* WGeSi (010) (space group #63), 12.1 Å slab: r²SCAN+rVV10 average DOS within approximately ±0.2 eV of the Fermi level 0.433 states/eV per atom
* Cu2Sb (space group P4/nmm), (001) surface, 12.3 Å film: GGA-PBE (remark: doubtful) average DOS within approximately ±0.2 eV of the Fermi level 0.403 states/eV per atom